Computed values

We ran r2SCAN+rVV10 on Ba5Co5O14 (P-3m1) and found that its theoretical direct gap Eg^dir is 0.34 eV.
When a (101) slab of LaSb2 (lanthanum diantimonide) (Cmce) is calculated with r2SCAN+rVV10, the electron work function is 4.0 eV.
We ran r2SCAN on scheelite-type calcium tungstate and found that its ρ is 6.13 g cm⁻³ and its energy of cohesion is 6.44 eV atom⁻¹. In the lab, it shows a density of 6.1 g/cm³ (scheelite, synthetic).
We ran HSE06 on Sr5Al10Si14O48 (P1) and found that its ΔEf is -3.1 eV atom⁻¹.
We ran r2SCAN+rVV10 on Fe5Ni7 (C2/m) and found that its net magnetic moment μ is 1.6 μB per atom.
When SrYF5 (C2/c) is calculated with r2SCAN, the bulk modulus B0 is 83 GPa.
We ran r2SCAN on a (10-12) slab of Fe3AlSi2 (P-3m1) (NM calculation) and found that its E_surf is 2.5 J/m².
When Ba2Ca4Co6I3 (P-6m2) is calculated with r2SCAN (remark: the magnetic order is undecided), the largest atom-resolved magnetic moment is 1.76 Bohr magnetons, the magnetic polarization J is 0.07 T, the absolute DOS spin polarization at EF is 6 % and the energetic preference for ferromagnetism over the lowest-lying alternative ordering is 0.0 meV per magnetic atom.
We ran r2SCAN on NdGaO3 (neodymium gallate) (Pnma) and found that its ρ is 7.52 g cm⁻³ and its decomposition energy (negative if stable) is -1 meV atom⁻¹. Experimentally, it has a density of 7.57 g/cm³ (orthorhombic, single crystal).
When Ti3Te2 (I4/mmm) is calculated with r2SCAN, the modulus of rigidity (G) is 25 GPa and the Young's modulus is 62 GPa.
We ran r2SCAN+rVV10 on HfZr2Ge2 (P4/mbm) and found that its net magnetic moment μ is 0.0 μB per atom.
When Ba3La8AgF32 (P1) is calculated with PBE0, the atomic volume is 15 Å³/atom.
When a (0001) slab of Ni7B3 (P6_3mc) (NM calculation) is calculated with r2SCAN, the E_surf is 2.5 J/m².
When a neutral O vacancy (VO) in NiCrO4 (nickel chromate) (Cmcm) is calculated with r2SCAN with the RPA's correction, the formation energy of a neutral O vacancy including the random phase approximation correction is 3.40 eV.
When alpha′-Ag3In (Pm-3m) is calculated with r2SCAN, the bulk modulus B0 is 92 GPa.
When the (001) surface of CaRh4P3 (P4/mmm) is calculated with the study of adsorption in BEEF-vdW (on RPBE's structures), the Bayesian error estimate for the CO adsorption energy (BEEF-vdW) is 0.22 eV.
When Ba3La4O9 (R3) is calculated with r2SCAN, with faces that a learned potential relaxed and DFT didn't, the E_form of a 5 nm particle from MLFF-relaxed slabs not re-relaxed in DFT is -3.141 eV atom⁻¹.
We ran RPBE on the (001) surface of Hf3TiO8 (I-42m) and found that its ΔE_H (RPBE) is 0.65 eV.
When Heusler Co2NbAl (Fm-3m) is calculated with r2SCAN, the ρ is 7.55 g cm⁻³, the decomposition energy (negative if stable) is -123 meV atom⁻¹, the energy of cohesion is 5.33 eV atom⁻¹ and the DOS at the Fermi level is 0.20 per eV per atom.
We ran r2SCAN on Sr5Sn2Bi (I4/mcm) and found that its ΔEf is -0.9 eV atom⁻¹.
We ran r2SCAN on LiNb2Se4 (P-3m1) and found that its bulk modulus B0 is 45 GPa.
We ran the study of doping limits (r2SCAN+rVV10, against HSE06's band edges) on Sr2PBr (R-3m) and found that its n-type doping limit (E_CBM − EF) is -0.46 eV, its E_pin(p-type) − E_VBM is 0.48 eV and its higher of the two doping limits, each measured into the gap from its band edge is 0.48 eV.
We ran r2SCAN on a (10-14) slab of Sc2Ni3Ir (R-3m) (NM calculation) and found that its E_surf is 2.1 J/m².
We ran r2SCAN on a (100) slab of HfZr4N (C2/c) (remark: on (100), with the saddle 1.15 eV below the gas) and found that its dissociative adsorption barrier of gas-phase H2O (r2SCAN) is 0.00 eV.
When Sr8Zr7WO24 (P-1) is calculated with r2SCAN0, the ΔEf is -3.5 eV atom⁻¹.
When a (110) slab of KCdAsO4 (Pnma) is calculated with r2SCAN (remark: perhaps lowered by a distortion), the E_surf is 0.6 J/m².
When a (01-12) slab of ordered Hf0.2Zr0.8N (R-3m) is calculated with r2SCAN, the non-dissociative CH4 adsorption energy with the r2SCAN functional is -0.20 eV.
We ran r2SCAN+rVV10 on Ba9In4H (I4/m) and found that its ρ is 4.92 g cm⁻³, its decomposition energy (negative if stable) is 2 meV atom⁻¹, its energy of cohesion is 2.81 eV atom⁻¹ and its DOS at the Fermi level is 1.15 per eV per atom.
We ran PBEsol on chalcopyrite CuBSe2 (I-42d) and found that its ρ is 5.83 g cm⁻³ and its decomposition energy (negative if stable) is 32 meV atom⁻¹.
We ran r2SCAN+rVV10 on Tl3YS3 (P2_1/m) and found that its modulus of rigidity (G) is 14 GPa and its Young's modulus is 36 GPa.
We ran r2SCAN on thallium iridate pyrochlore and found that its bulk modulus B0 is 188 GPa.
We ran r2SCAN on ErPd5Si (P4/mmm) (remark: 4f moments left out) and found that its net magnetic moment μ is 0.0 μB per atom.